DFT results

- interstitial H at the (-111) twin boundary in monoclinic HfO2, charge -1, one solute atom per 1.32 nm²: GGA-PBEsol (remark: not checked against measurements; no finite-size charge correction; the two grains differ in potential) E_seg,min (bulk interstitial reference in HfO2, negative = bound) -1.49 eV